First-principles data

compound & space group & theory & result \\
\hline
Ga$_2$PtNi$_3$ & No. 65 & DFT-r2SCAN & V$_{zz}$(Ga) -1.43 ×10²¹ V/m²; EFG asymmetry parameter η at the Ga site 0.23; magnitude of C$_Q$(Ga) 5.91 MHz; highest ν$_{NQR}$(Ga) 2.98 MHz \\
CsTi$_3$Si$_2$O$_{25}$P$_6$ & No. 15 & r2SCAN+U & V$_{zz}$(Cs) -4.31 ×10²¹ V/m²; EFG asymmetry parameter η at the Cs site 0.08; magnitude of C$_Q$(Cs) 0.357 MHz; highest ν$_{NQR}$(Cs) 0.076 MHz; V$_{zz}$(Si) 0.114 ×10²¹ V/m²; EFG asymmetry parameter η at the Si site 0.04 \\
Cr2OCl2 & Fddd & r2SCAN+U & V$_{zz}$(Cr) -2.81 ×10²¹ V/m²; EFG asymmetry parameter η at the Cr site 0.19; magnitude of C$_Q$(Cr) 10.2 MHz; highest ν$_{NQR}$(Cr) 5.13 MHz; V$_{zz}$(O) -0.99 ×10²¹ V/m²; EFG asymmetry parameter η at the O site 0.99 \\
Sr6Ca2Mn3Fe5O24 & P2 & r2SCAN+U & V$_{zz}$(Ca) -1.06 ×10²¹ V/m²; EFG asymmetry parameter η at the Ca site 0.06; magnitude of C$_Q$(Ca) 1.04 MHz; highest ν$_{NQR}$(Ca) 0.224 MHz \\
Pb$_2$AgK & No. 63 & DFT-r2SCAN & V$_{zz}$(K) -0.96 ×10²¹ V/m²; EFG asymmetry parameter η at the K site 0.46; magnitude of C$_Q$(K) 1.39 MHz; highest ν$_{NQR}$(K) 0.721 MHz; V$_{zz}$(Ag) 7.45 ×10²¹ V/m²; EFG asymmetry parameter η at the Ag site 0.43 \\
ThSnCl6 & P-31c & r2SCAN+rVV10 & V$_{zz}$(Th) -2.68 ×10²¹ V/m²; EFG asymmetry parameter η at the Th site 0.00; magnitude of C$_Q$(Th) 201 MHz; highest ν$_{NQR}$(Th) 60.4 MHz; V$_{zz}$(Sn) -0.39 ×10²¹ V/m²; EFG asymmetry parameter η at the Sn site 0.00 \\
Co$_2$Eu$_2$O$_2$SeS & No. 156 & DFT-r2SCAN & V$_{zz}$(Se) -0.59 ×10²¹ V/m²; EFG asymmetry parameter η at the Se site 0.00; V$_{zz}$(S) -2.71 ×10²¹ V/m²; EFG asymmetry parameter η at the S site 0.00; magnitude of C$_Q$(S) 4.55 MHz; highest ν$_{NQR}$(S) 2.27 MHz \\
triiron aluminide & No. 166 & DFT-r2SCAN & V$_{zz}$(Fe) 5.60 ×10²¹ V/m²; EFG asymmetry parameter η at the Fe site 0.22; V$_{zz}$(Al) 1.06 ×10²¹ V/m²; EFG asymmetry parameter η at the Al site 0.00; magnitude of C$_Q$(Al) 3.77 MHz; highest ν$_{NQR}$(Al) 1.13 MHz \\
12R-Ru$_3$ZrBa$_4$O$_{12}$ & - & DFT-r2SCAN & V$_{zz}$(Zr) 1.24 ×10²¹ V/m²; EFG asymmetry parameter η at the Zr site 0.01; magnitude of C$_Q$(Zr) 5.26 MHz; highest ν$_{NQR}$(Zr) 1.58 MHz \\
VNbCaO$_6$ & No. 163 & DFT-r2SCAN & V$_{zz}$(Ca) -0.74 ×10²¹ V/m²; EFG asymmetry parameter η at the Ca site 0.00; magnitude of C$_Q$(Ca) 0.727 MHz; highest ν$_{NQR}$(Ca) 0.156 MHz; V$_{zz}$(Nb) 2.92 ×10²¹ V/m²; EFG asymmetry parameter η at the Nb site 0.00 \\
Ti4SnN2Se & P-6m2 & DFT-r2SCAN & V$_{zz}$(Se) 7.58 ×10²¹ V/m²; EFG asymmetry parameter η at the Se site 0.00 \\
ordered Mg$_{0.25}$Cd$_{0.75}$Br$_2$ & No. 166 & r2SCAN+rVV10 & V$_{zz}$(Mg) 0.08 ×10²¹ V/m²; EFG asymmetry parameter η at the Mg site 0.00; magnitude of C$_Q$(Mg) 0.386 MHz; highest ν$_{NQR}$(Mg) 0.116 MHz; V$_{zz}$(Cd) 1.20 ×10²¹ V/m²; EFG asymmetry parameter η at the Cd site 0.23 \\
Ti2RhGe2 & P4/mbm & DFT-r2SCAN & V$_{zz}$(Ti) -2.79 ×10²¹ V/m²; EFG asymmetry parameter η at the Ti site 0.56; magnitude of C$_Q$(Ti) 16.7 MHz; highest ν$_{NQR}$(Ti) 3.45 MHz; V$_{zz}$(Rh) -6.31 ×10²¹ V/m²; EFG asymmetry parameter η at the Rh site 0.00 \\
Rb$_2$SiCl$_6$ & No. 225 & r2SCAN+rVV10 & V$_{zz}$(Rb) 0.00 ×10²¹ V/m²; V$_{zz}$(Si) 0.00 ×10²¹ V/m²; V$_{zz}$(Cl) 18.5 ×10²¹ V/m²; EFG asymmetry parameter η at the Cl site 0.00; magnitude of C$_Q$(Cl) 36.4 MHz; highest ν$_{NQR}$(Cl) 18.2 MHz \\
TaRbCs$_2$Te$_4$ & No. 121 & r2SCAN+rVV10 & V$_{zz}$(Cs) -10.4 ×10²¹ V/m²; EFG asymmetry parameter η at the Cs site 0.25; magnitude of C$_Q$(Cs) 0.864 MHz; highest ν$_{NQR}$(Cs) 0.184 MHz; V$_{zz}$(Rb) -5.77 ×10²¹ V/m²; EFG asymmetry parameter η at the Rb site 0.00 \\
InSc$_4$SiN$_2$ & No. 187 & DFT-r2SCAN & V$_{zz}$(N) 0.27 ×10²¹ V/m²; EFG asymmetry parameter η at the N site 0.00; magnitude of C$_Q$(N) 0.134 MHz; highest ν$_{NQR}$(N) 0.101 MHz \\